compound & case & theory & remark & work of separation for cleavage within the TiSi$_{2}$, with its interfacial layer left attached [J/m^2] \\
\hline
the coherent interface of C54 TiSi2(001) with Al-terminated α-Al2O3(0001) & matched at 1:1 surface cells, rotated by 0.1°, Al2O3 strained by 0.4% and -0.2%, with a the shortest axis and c the longest & r2SCAN & not checked against measurements; an idealized interface; a lower structure may exist; the interface was relaxed in a higher electronic state & 2.36 \\